First-principles data

## Co$_{5}$Fe$_{2}$Si (space group R-3m, #166)
revTPSS results
energy of formation: -0.23 eV per atom

## TiGa$_{4}$O$_{8}$ (space group C2/m, #12)
r2SCAN meta-GGA results
energy of formation: -2.37 eV per atom